DFT results

Compound  Space group  Method  Result
BaPd₄Bi₁₂  Im3̄  r²SCAN+rVV10  Fermi-level DOS projected onto Ba 5d orbitals (per eV per Ba atom) 0.40; Fermi-level DOS projected onto Pd 4d orbitals (per eV per Pd atom) 0.35; Fermi-level DOS projected onto Bi 6s orbitals (per eV per Bi atom) 0.079; Fermi-level DOS projected onto Bi 6p orbitals (per eV per Bi atom) 0.54
Ti₂F₁₃  P1̄  r²SCAN+rVV10  Fermi-level DOS projected onto Ti 3d orbitals (per eV per Ti atom) 0.014; Fermi-level DOS projected onto F 2p orbitals (per eV per F atom) 0.60
TlCuPuSe₂S  P2₁/m  r²SCAN+rVV10  Fermi-level DOS projected onto Tl 6s orbitals (per eV per Tl atom) 0.010; Fermi-level DOS projected onto Tl 6p orbitals (per eV per Tl atom) 0.014; Fermi-level DOS projected onto Cu 3d orbitals (per eV per Cu atom) 0.21; Fermi-level DOS projected onto Pu 6d orbitals (per eV per Pu atom) 0.052; Fermi-level DOS projected onto Pu 5f orbitals (per eV per Pu atom) 1.39; Fermi-level DOS projected onto Se 4p orbitals (per eV per Se atom) 0.17
RhIr₂Ga₈  C2/m  r²SCAN  Fermi-level DOS projected onto Rh 4d orbitals (per eV per Rh atom) 0.34; Fermi-level DOS projected onto Ir 5d orbitals (per eV per Ir atom) 0.26; Fermi-level DOS projected onto Ga 4s orbitals (per eV per Ga atom) 0.052; Fermi-level DOS projected onto Ga 4p orbitals (per eV per Ga atom) 0.15
ScPd₃Si₂  C2/m  r²SCAN  Fermi-level DOS projected onto Sc 3d orbitals (per eV per Sc atom) 0.87; Fermi-level DOS projected onto Pd 4d orbitals (per eV per Pd atom) 0.30; Fermi-level DOS projected onto Si 3p orbitals (per eV per Si atom) 0.49
Ti₄BiSb  I4mm  r²SCAN  Fermi-level DOS projected onto Ti 3d orbitals (per eV per Ti atom) 0.70; Fermi-level DOS projected onto Bi 6s orbitals (per eV per Bi atom) 0.007; Fermi-level DOS projected onto Bi 6p orbitals (per eV per Bi atom) 0.092; Fermi-level DOS projected onto Sb 5s orbitals (per eV per Sb atom) 0.004; Fermi-level DOS projected onto Sb 5p orbitals (per eV per Sb atom) 0.083
Ca₅Au₃  P6₃/mcm  r²SCAN  Fermi-level DOS projected onto Ca 3d orbitals (per eV per Ca atom) 0.48; Fermi-level DOS projected onto Au 5d orbitals (per eV per Au atom) 0.033
La₂RhGa₃  Cm  r²SCAN  Fermi-level DOS projected onto La 5d orbitals (per eV per La atom) 0.79; Fermi-level DOS projected onto La 4f orbitals (per eV per La atom) 0.098; Fermi-level DOS projected onto Rh 4d orbitals (per eV per Rh atom) 0.41; Fermi-level DOS projected onto Ga 4s orbitals (per eV per Ga atom) 0.057; Fermi-level DOS projected onto Ga 4p orbitals (per eV per Ga atom) 0.38
YZr4S8  R-3m  r²SCAN  Fermi-level DOS projected onto Y 4d orbitals (per eV per Y atom) 0.31; Fermi-level DOS projected onto Zr 4d orbitals (per eV per Zr atom) 0.73; Fermi-level DOS projected onto S 3p orbitals (per eV per S atom) 0.091
Sr₃In₂Sn₄  C2/m  r²SCAN  Fermi-level DOS projected onto Sr 4d orbitals (per eV per Sr atom) 0.25; Fermi-level DOS projected onto In 5s orbitals (per eV per In atom) 0.020; Fermi-level DOS projected onto In 5p orbitals (per eV per In atom) 0.18; Fermi-level DOS projected onto Sn 5s orbitals (per eV per Sn atom) 0.016; Fermi-level DOS projected onto Sn 5p orbitals (per eV per Sn atom) 0.53
Y3PdAg  P-1  r²SCAN  Fermi-level DOS projected onto Y 4d orbitals (per eV per Y atom) 1.08; Fermi-level DOS projected onto Pd 4d orbitals (per eV per Pd atom) 0.15; Fermi-level DOS projected onto Ag 4d orbitals (per eV per Ag atom) 0.067
SrAg3O4  Pm-3n  r²SCAN  Fermi-level DOS projected onto Ag 4d orbitals (per eV per Ag atom) 0.37; Fermi-level DOS projected onto Sr 4d orbitals (per eV per Sr atom) 0.014; Fermi-level DOS projected onto O 2p orbitals (per eV per O atom) 0.39